{"formula": "SrRuO3 (SRO)", "sg": "R-3c, No. 167", "case": "V_Ru^0, calculated in a cell of 30 atoms", "xc": "HSEsol", "net magnetic moment of the simulation cell (spin only) [μB]": 14, "largest single-site spin moment (m_max) [μB]": 1.644}
{"formula": "Co2AuSn4", "sg": "R-3m", "xc": "DFT (r2SCAN)", "electronic density of states near the Fermi level (within about 0.2 eV) [states/eV per atom]": 0.481}
{"formula": "copper molybdenum oxide Cu3Mo2O9", "sg": "P-1, No. 2", "case": "W_Mo (site 2 of 2), 1-in-4 replacement", "xc": "hybrid DFT (HSE06)", "remark": "doubtful: two programs disagree under PBEsol", "net magnetic moment of the simulation cell (spin only) [μB]": 6}
{"formula": "gamma-NOTa", "case": "Pb_Ta (next to 4 N and 2 O), 1-in-16 replacement", "xc": "hybrid DFT (HSE06)", "energy of substitution [eV]": 8.90}
{"formula": "Ta3W5 intermetallic", "sg": "Im-3m, No. 229", "case": "W_Ta^0, 32-atom supercell, W-rich conditions", "xc": "DFT (r2SCAN)", "defect formation energy [eV]": -0.23}
{"formula": "lanthanum indium oxide La4In2O", "sg": "I4/mmm, No. 139", "xc": "hybrid DFT (HSE06)", "electronic density of states near the Fermi level (within about 0.4 eV) [states/eV per atom]": 0.590}
{"formula": "Ti2Pd2Sn intermetallic", "sg": "R-3m, No. 166", "xc": "r2SCAN+SOC", "electronic density of states near the Fermi level (within about 0.2 eV) [states/eV per atom]": 0.507, "largest single-site spin moment (m_max) [μB]": 0.834, "largest absolute orbital contribution to an atom's magnetic moment [μB]": 0.002}
{"formula": "AsAuKNaO4", "sg": "I-4, No. 82", "xc": "DFT (PBEsol)", "formation enthalpy [eV/atom]": -1.22}